Computed values

Task: estimate the PET-MAD-S 1.6 (machine-learned potential) result for scandium aluminum silver selenide (ScAl₄AgSe₈) [#160].
Answer: S-wave velocity of the polycrystalline material 2.195 km/s and Debye temperature from elastic constants 260.1 K

Q: What does DFT (PBEsol) give for Nb₂AsP [#7]?
A: The S-wave velocity of the polycrystalline material is 3.811 km/s and the Debye temperature from elastic constants is 497.1 K.

Q: What does DFT (PBEsol) give for yttrium lutetium tungsten oxide (YLu₅WO₁₂) [#1]?
A: The S-wave velocity of the polycrystalline material is 2.782 km/s and the Debye temperature from elastic constants is 396.5 K.

Q: What does MACE-MPA-0 (machine-learned potential) give for CdZnCuMgSe₄ [#82]?
A: The S-wave velocity of the polycrystalline material is 1.849 km/s and the Debye temperature from elastic constants is 209.3 K.

Task: estimate the DFT (PBEsol) result for KRbCl2F2 [Cmcm].
Answer: S-wave velocity of the polycrystalline material 1.758 km/s and Debye temperature from elastic constants 206.1 K

Q: What does DFT (PBEsol) give for intermetallic Hg₃Ag [#65]?
A: The S-wave velocity of the polycrystalline material is 0.774 km/s and the Debye temperature from elastic constants is 95.08 K.

Task: estimate the DFT (PBEsol) result for Sn₂Cu₂Y₂Se₅S [#1].
Answer: S-wave velocity of the polycrystalline material 1.980 km/s and Debye temperature from elastic constants 232.3 K

Q: What does DFT (PBEsol) give for intermetallic NiAgCu₃ [#160]?
A: The S-wave velocity of the polycrystalline material is 2.445 km/s and the Debye temperature from elastic constants is 354.3 K.

Task: estimate the SevenNet-0+D3(BJ) (machine-learned potential) result for Ba4SrN2S2 [C2/m].
Answer: S-wave velocity of the polycrystalline material 1.759 km/s and Debye temperature from elastic constants 190.1 K

Task: estimate the DFT (PBEsol) result for CaSr₃SiGeO₈ [#5].
Answer: S-wave velocity of the polycrystalline material 2.743 km/s and Debye temperature from elastic constants 372.8 K

Q: What does SevenNet-0 (machine-learned potential) give for Ti₅SiMo₂Ru₄ [#139]?
A: The S-wave velocity of the polycrystalline material is 2.445 km/s and the Debye temperature from elastic constants is 335.9 K.

Task: estimate the LC-ωPBE result for CdAgCuGeS₃Se [#1].
Answer: S-wave velocity of the polycrystalline material 2.207 km/s and Debye temperature from elastic constants 265.6 K

Task: estimate the r2SCAN meta-GGA result for Al₂GaPAs₂ [#44].
Answer: S-wave velocity of the polycrystalline material 3.549 km/s and Debye temperature from elastic constants 418.6 K

Task: estimate the r2SCAN meta-GGA result for SmIr2Sn2 [I4/mmm].
Answer: S-wave velocity of the polycrystalline material 2.095 km/s and Debye temperature from elastic constants 249.0 K

Q: What does DFT-LDA give for PbSi₅C₆ [#25]?
A: The S-wave velocity of the polycrystalline material is 5.545 km/s and the Debye temperature from elastic constants is 814.3 K.

Q: What does HSE06 hybrid DFT give for lanthanum aluminum selenide (LaAlSe₂) [#31]?
A: The S-wave velocity of the polycrystalline material is 2.678 km/s and the Debye temperature from elastic constants is 304.5 K.

Q: What does DFT (PBEsol) give for Ag6N2O6SeS [R3]?
A: The S-wave velocity of the polycrystalline material is 1.213 km/s and the Debye temperature from elastic constants is 168.2 K.

Task: estimate the MACE-MPA-0 (machine-learned potential) result for intermetallic SrAg₃AlGa [#194].
Answer: S-wave velocity of the polycrystalline material 1.914 km/s and Debye temperature from elastic constants 228.8 K

Q: What does PET-MAD-S 1.6 (machine-learned potential) give for Ba2Mg2Se3S [Pmm2]?
A: The S-wave velocity of the polycrystalline material is 2.325 km/s and the Debye temperature from elastic constants is 254.1 K.

Task: estimate the MACE-MPA-0 (machine-learned potential) result for magnesium indium gallium oxide (MgIn₃Ga₂O₈) [#44].
Answer: S-wave velocity of the polycrystalline material 3.042 km/s and Debye temperature from elastic constants 435.2 K

Q: What does HISS give for BiCd₂Ca₂K₄Sb₃ [#42]?
A: The S-wave velocity of the polycrystalline material is 1.817 km/s and the Debye temperature from elastic constants is 182.9 K.

Q: What does PET-MAD-S 1.6 (machine-learned potential) give for CaSr₂Ra₃Se₃Te₃ [#8]?
A: The S-wave velocity of the polycrystalline material is 1.797 km/s and the Debye temperature from elastic constants is 177.6 K.

Q: What does DFT (PBEsol) give for CaSrNCl [#166]?
A: The S-wave velocity of the polycrystalline material is 3.144 km/s and the Debye temperature from elastic constants is 380.4 K.

Task: estimate the HSE06 hybrid DFT result for barium iron bismuth oxide (Ba₃FeBi₂O₉) [#164].
Answer: S-wave velocity of the polycrystalline material 3.127 km/s and Debye temperature from elastic constants 421.9 K